Computed values

r²SCAN ΔSCF on r²SCAN+rVV10 geometries run on a-SiO2 (4.1 OH/nm²), C atom (in a molecule with no bond to the surface; bonded to 2 H and 2 C) of intact adsorbed (3-aminopropyl)triethoxysilane, coverage 0.69 per nm² (remark: its lab check passed, but had no case like this; one small patch, and a learned potential made the glass; the surface is metastable, as it has a lower form) finished: C 1s binding energy (referenced to the vacuum level of the adsorbate-free surface, calibrated to one measured line) = 290.64 eV